At the DFT (PBEsol) level, AcLuTe3 [Cmcm] shows a shear modulus (Hill average) of 25.20 GPa, a Young's modulus (Hill average) of 64.96 GPa, a Poisson's ratio (Hill average) of 0.289, a longitudinal speed of sound in a polycrystal of 3.276 km/s, a transverse speed of sound in a polycrystal of 1.784 km/s and an elastic Debye temperature of 184.9 K.